crystal & case & theory & remark & result \\
\hline
O vacancy in the vicinity of the a-InGa$_{3}$Zn$_{2}$O$_{8}$/a-Al$_{2}$O$_{3}$ interface & at a depth of 4.0 Å in amorphous Al$_{2}$O$_{3}$ from interface 2, 3-fold coordinated by Al & TASK & one site in one model; one charge is only metastable; the defect moves or rebonds away from this site; a lower structure may be missing; the same calculation in HSE06 missed its lab check & transition level above valence band of amorphous InGa3Zn2O8 (+2/+1) 4.70 eV; transition level above valence band of amorphous InGa3Zn2O8 (+2/0) 3.53 eV \\
missing O atom with N added, near the boundary of amorphous HfO$_{2}$ on amorphous InGa$_{3}$Zn$_{2}$O$_{8}$ & 1.0 Å deep in a-HfO$_{2}$, measured from interface 1 & TASK & one site in one model; a metastable level in HSE06; the same calculation in HSE06 missed its lab check & transition level above valence band of amorphous InGa3Zn2O8 (0/-1) 1.19 eV \\